Computed values

Formula	Symmetry	Case	Method	Remark	Result
β-Si3N4(0001) functionalized with 6.0 NH2 and 6.0 NH per square nanometer	-	reaction N-H* + Mg(EtCp)2 → N-Mg(EtCp)* + EtCpH (first ligand exchange), 1.50 nm² cell	RPBE//r2SCAN+rVV10	not checked against measurements; a ligand has slipped in that state	binding energy of the reactant to the surface (negative if bound) 0.70 eV
the reaction Si3H8* → SiH3SiH2SiH2* + H* on Si-terminated tetragonal WSi2(112) precovered with 4.8 CH3 per nm²	-	1.24 nm² cell	harmonic transition-state theory on RPBE//rev-vdW-DF2	-	log10 kb (s⁻¹ per site, unit coverages) at 300 °C 8.6; log10 of the reactive sticking probability at 300 °C, assuming no blocking by the layer -20.1
gallium zinc oxide (amorphous, 5 Ga per 1 Zn)	-	O atom (neighbours Ga at 1.84 Å (which has 4 O), Ga at 1.98 Å (4 O), Ga at 2.12 Å (5 O), Ga at 2.25 Å (5 O); 2.4 Å from the defect) at an O vacancy holding two H (charge 0; as two H on metals; the missing O was bonded to 3 Ga; nearest metals Ga at 1.7 Å, Ga at 1.9 Å, Ga at 2.1 Å, Zn at 2.9 Å and Ga at 3.0 Å)	LAK ΔSCF on r2SCAN geometries	not checked against measurements; a learned potential made the glass	core-electron binding energy shift ΔCEBE of O 1s from the O mean in the defect-free film -0.63 eV
4H-SiC	P63mc	defect pair of interstitial F and a Cl atom occupying a C lattice site, on the hexagonal site of C, net spin 1 μB at charge +1 and 0 μB at charge 0	DFT-r2SCAN	depends on the cell's size; this method missed its lab check	E(0/+1) - E_VBM 2.09 eV; E_CBM - E(0/+1) 0.52 eV
oxidation of the Cd–Se bond in the CdSe cluster model Cd(OH)(H2O)2-SeH by Br2 in aqueous solution	-	3 further explicit waters, etchant at 1 mol/L, multistep oxidation	r2SCAN-D4/SMD//B3LYP-D4	this method missed its lab check; no saddle was found, so a constrained structure stands in for it; in ωB97M-V/SMD it lies below a neighboring minimum, so is no barrier from that side; includes the metal's uptake of water; the metal may hold too few waters	Gibbs free energy of TS2 (Br–Br bond cleavage) relative to the separated reactants at 25 °C -52.3 kJ mol⁻¹
the reaction Ir(cyclo[CCH2CH2CHCHCH2CH2CH])(MeCp)* → Ir(MeCp)* + cyclo[CCH2CH2CHCHCH2CH2CH]* on Ir(100)	-	-	optB88-vdW//rev-vdW-DF2	the same calculation in rev-vdW-DF2 missed its lab check; an adsorbate's ring lies on the surface, and has nearly left its metal; a much lower path may exist; no saddle, and the path may rise further	E_max(proposed path) − E(adsorbed reactant) 0.99 eV
the reaction Ni(CH2CHCH2)2* → Ni(CH2CHCH2)* + CH2CHCH2* on Ni-terminated δ-Ni2Si(100) (axes b < a < c) precovered with 4.8 I per nm²	-	1.05 nm² cell	RPBE//rev-vdW-DF2	close to its periodic image, so may depend on the cell's size; the layer rearranges into a higher form than its reference, and a lower one may exist; the reactant is unbound in this method, so this means little	activation energy from the adsorbed reactant 0.78 eV
the aqueous oxidation of the Si-As bond of SiH2(OH)-AsH2 (a cluster model of arsenic-doped silicon) by H2O2 with HCl	-	3 further explicit waters, etchant at 1 mol/L, its parts already together, multistep oxidation	ωB97M-V/SMD//B3LYP-D4	this method missed its lab check	Gibbs free energy of association of the separated reactants into the reactant complex at 25 °C 19.3 kJ mol⁻¹; relative free energy ΔG of the adduct IM1 at 25 °C (separated reactants taken as zero) 39.8 kJ mol⁻¹; Gibbs free energy of the second transition state (H transfer) relative to the separated reactants at 25 °C 43.1 kJ mol⁻¹; relative free energy at 25 °C of the adduct formed as the second intermediate, with the sum of the isolated reactants set to zero 43.0 kJ mol⁻¹; G_rel(TS3) referenced to separated reactants, As-O bond making, Si-As and O-O bond breaking plus H transfer, 25 °C 89.1 kJ mol⁻¹; free energy of the product complex with respect to the isolated reactants at 25 °C -380.0 kJ mol⁻¹